DFT results

Q: What does GGA-PBEsol give for a Zr atom occupying a Nb lattice site in Nb2Cu3Al (space group P63/mmc) (1 in 12)?
A: The substitution energy E_sub is -0.39 eV.

Q: What does GGA-PBEsol give for Ta substituting for W in WV2O6 (space group P42/mnm) (1 in 4)?
A: The substitution energy E_sub is -2.53 eV.

Task: estimate the AM05 result for a Sn atom occupying a Ge lattice site in Sr2GeO4 (space group P21/c) (1 in 4) (remark: doubtful: it includes the strain energy of another functional's geometry).
Answer: substitution energy E_sub 1.80 eV

Task: estimate the GGA-PBEsol result for Pb substituting for Rh in Rh (space group Fm-3m) (1 in 27).
Answer: substitution energy E_sub 1.05 eV

Q: What does PET-OMat-S (machine-learned potential) give for a Sn atom occupying an Al lattice site (site 4 of 4) in CaMg3Al8 (space group P3m1) (1 in 24)?
A: The substitution energy E_sub is 0.35 eV.

Q: What does SevenNet-0 (machine-learned potential) give for an In atom occupying a Si lattice site in Sc7Si2Te2 (space group Imm2) (1 in 6)?
A: The substitution energy E_sub is 1.06 eV.

Task: estimate the HSE result for a Bi atom occupying a Te lattice site in TeO2 (space group C2/c) (1 in 8) (remark: doubtful: it includes the strain energy of another functional's geometry).
Answer: substitution energy E_sub 1.37 eV

Q: What does HSE give for a Mn atom occupying a Sn lattice site in 2H-SnS2 (space group P-3m1) (1 in 9) (remark: doubtful: it includes the strain energy of another functional's geometry)?
A: The substitution energy E_sub is -0.05 eV.